DFT results

With PBEsol at r2SCAN's lattice, we obtain for the Pt_Si-C_i associate in Si (q = +1, point group Cs) an average distance between the defect C and its 3 neighbouring Si atoms in a supercell of 64 lattice sites sampled at a single k-point of 1.827 angstrom.
With PBEsol, we obtain for the band of the bend of OH bonded to Si (mixed with the rock of CH3 bonded to Si; Si-O stretch of OH bonded to Si; 2 modes per cell) on (101) face of α-cristobalite SiO2 bearing 2.4 –OSi(CH3)3 and 2.4 –OH groups per square nanometer (cell area 1.6 nm²) (remark: such values missed their lab check in r2SCAN+rVV10; one of several forms of this termination; less sure, as it couples to atoms that were held) an intensity-weighted average harmonic wavenumber of 812 cm-1.
With r2SCAN, we obtain for polar o-HfO2 with 3.12% of the cations replaced by Mg and 1.56% of the O sites left vacant as compensation (epitaxial constraint: polar phase (001), biaxial strain -2%, orientation of lowest energy for this phase, 1 SQS, Hf31MgO63) (remark: not checked against measurements) a calculated electronic band gap (counting any defect levels) of 4.31 eV.
With r2SCAN on r2SCAN+rVV10 geometries, we obtain for the reaction Si-C + H2 → Si-H + H-C of one molecule with one Si-C bond in a-SiC:H (42 at.% H, Si40C44H60) (lowest-lying among such bonds considered) (remark: the same calculation in r2SCAN+rVV10 missed its lab check on reaction energies; the glass is a bond-switching model) a reaction energy relative to the gas-phase molecule and the pristine glass (negative = exothermic) of -0.78 eV.
With optB88-vdW//rev-vdW-DF2, we obtain for the reaction CH3NC(CH3)O* → CH3C(O)NCH2* + H* on Rh(111) (remark: not checked against measurements) an energy change of the surface reaction, each species adsorbed on its own of -0.06 eV.
With binary-encounter-Bethe (BEB) theory on Hartree-Fock orbitals with an ωB97M-V threshold, we obtain for gaseous Mo(MeCp) (name: (methylcyclopentadienyl)molybdenum) (remark: not checked against measurements; Hartree-Fock's electronic state may differ from DFT's) an electron-impact total ionization cross section (TICS) at 50 eV of 18.4 Å², an electron-impact total ionization cross section (TICS) at 70 eV of 19.1 Å², an electron-impact total ionization cross section (TICS) at 100 eV of 18.4 Å², an electron-impact total ionization cross section (TICS) at 200 eV of 14.4 Å², an electron-impact total ionization cross section (TICS) at 500 eV of 8.40 Å² and an electron-impact total ionization cross section (TICS) at 1000 eV of 5.08 Å².
Calculations on an unsupported (100) film with a thickness of 2.94 nm, made of Pt [Fm-3m] (15-layer slab) with PBEsol yield a relaxed interlayer distance between layers 1 and 2 from the top of 1.904 angstrom, a relaxed interlayer distance between layers 2 and 3 from the top of 1.945 angstrom and a relaxed interlayer distance between layers 3 and 4 from the top of 1.957 angstrom.
With r2SCAN+rVV10, we obtain for CO2 adsorbed on germanium (100)-(2×1) terminated with one Cl per dimer atom (molecular adsorbate, areal density 0.78 nm⁻²) an E_def,surf of 0.08 eV, an E_def(adsorbate) of 0.00 eV, an interaction energy of the deformed adsorbate and surface of -0.41 eV, a dispersion component of the adsorption energy from the nonlocal correlation functional of -0.21 eV, a change in zero-point energy upon adsorption of 0.03 eV and a highest normal-mode wavenumber of the adsorbate in the harmonic approximation of 2405 cm-1.
Calculations on the reaction Al(acac)* + F* + Hacac(g) → Al(acac)2* + HF(g) at a top Al atom (originally bonded to 2 O and 2 F) on F-covered amorphous Al2O3 (7.2 F atoms/nm²) (1.11 nm² surface cell) with RPBE//r2SCAN+rVV10 (remark: not checked against measurements; crowded by its periodic images; one patch of a glass that a learned potential made; the surface is metastable, as it has a lower form) yield a reaction energy of the ligand uptake step of 1.34 eV.
With PBEsol ΔSCF on r2SCAN+rVV10 geometries, we obtain for a C atom (in C8H10O2Ru; bonded to 3 H and C; one of 2 alike) of the adsorbed product of the step Ru(dmbd)(CO)3 → Ru(dmbd)(CO)2* + CO* (dmbd = 2,3-dimethylbutadiene) on pristine Ru(0001) (surface concentration Γ = 0.99 nm⁻²) (remark: its lab check passed, but had no case like this; the product may have lower forms; a charge-transfer final state, so the main line may lie higher) a C 1s BE (vs. EF, one-point calibration to experiment) of 284.51 eV.
Calculations on an ordered monolayer of the phosphonic acid C12H27O3P (R-PO(OH)2 → RPO3* + H2, R = dodecyl) on pristine W(110) (surface density 4.04 molecules per nm², 2 in each cell) with optB88-vdW on rev-vdW-DF2 geometries (remark: not checked against measurements) yield an average reaction energy per adsorbate (uncoated surface and gas as reference, negative = favourable) of -4.83 eV.
With r2SCAN, we obtain for an O vacancy (charge +1; the missing O was bonded to 2 Ga and 1 Zn; nearest metals Ga at 1.8 Å, Ga at 2.1 Å, Zn at 2.4 Å, Ga at 2.8 Å and Ga at 3.2 Å) in amorphous gallium-zinc oxide (5:1 Ga:Zn) (remark: not checked against measurements; a learned potential made the glass; this form is never the stable one in HSE06) an rms width of the whole ESR spectrum from In, Ga and H hyperfine coupling of 99.8 mT, a standard deviation σ of the entire In, Ga and H hyperfine pattern in ESR after removing the nucleus with the largest contribution of 13.1 mT and a PR_spin (fraction of cell, ≈170 atoms) of 0.042.
With rev-vdW-DF2, we obtain for HI adsorbed on an aluminum-terminated γ-TiAl(110) slab a d(I–H) in the adsorbate of 1.66 angstrom.
Calculations on a Zn atom (bonded to 4 O; 3.05 Å from the defect) (the lower in coupling of 2 such) at an O vacancy holding two H (charge 0; as two H on metals; the missing O was bonded to 2 Ga and 1 Zn; nearest metals Ga at 1.9 Å, Zn at 1.9 Å, Ga at 2.2 Å, Ga at 2.8 Å and In at 3.6 Å) in amorphous In-Ga-Zn-O (In:Ga:Zn = 2:1:1) with r2SCAN (remark: such values missed their lab check; a learned potential made the glass; includes a lasting rearrangement of the glass; the sign means little, as η is near 1) yield a ⁶⁷Zn NMR quadrupolar coupling parameter C_Q of -26.4 MHz and an EFG asymmetry parameter η of 0.95.
Calculations on a free-standing (011) film of 8 cation layers cut from non-polar orthorhombic (Pbcn) ZrO2 (indexed on a 5.0 × 5.6 × 5.2 Å cell, with 2 H2O taken up on each face per 38 Å² cell) with LDA on r2SCAN+rVV10 geometries (remark: the same calculation in r2SCAN+rVV10 missed its lab check; the Pbcn crystal isn't quite a minimum; it may have no barrier to the lower form; only metastable) yield a γ_surf (mean of both faces, relative to the crystal and free H2O at 0 K) of 0.20 J m-2.
With r2SCAN-D4//PBE0-D3(BJ), we obtain for the gas-phase reaction TaCl2(OiPr)3 → TaCl(OiPr)3 + Cl a reaction enthalpy for bond cleavage at 298 K of 443.0 kJ mol⁻¹.